Simulation summary

Formula & System & Functional & Remark & Result \\
\hline
amorphous multicomponent oxide with In, Ga and Zn cations in a mole ratio of 2:3:1 & O atom (of a hydroxyl; neighbours Ga at 1.88 Å (which has 4 O), In at 2.22 Å (5 O); H at 0.978 Å; 0.98 Å from the defect) at interstitial H (charge +1; as a hydroxyl; nearest metals Ga at 2.3 Å, Zn at 2.5 Å, In at 2.6 Å, Ga at 3.0 Å and In at 3.2 Å) & HSE06 on r2SCAN geometries & such values missed their lab check; a learned potential made the glass & quadrupole coupling C_Q of ¹⁷O 7.85 MHz; field-gradient asymmetry η 0.55 \\
CdTe:N (F-43m, N_N = 9.0×10²⁰ cm⁻³, 6.25% of Te sites) & neutral dopants in a periodic supercell, lattice constants fixed at the undoped r2SCAN+rVV10 values, without SOC & DFT-r2SCAN & not checked against measurements & dopant scattering potential for holes (rms matrix element times cell volume, between states 0.68 Å⁻¹ apart and 0.19 eV from the band edge) 33 eV Å³ \\